DFT-r2SCAN predicts that interstitial S in TaSi2 (P6222) (another low site, S next to 4 Si and 3 Ta, host Si displaced off the lattice sites, 0.83 Å from the nearest ideal Si site) has a nearest S–Si separation of 2.07 Å and a nearest S–Ta separation of 2.46 Å.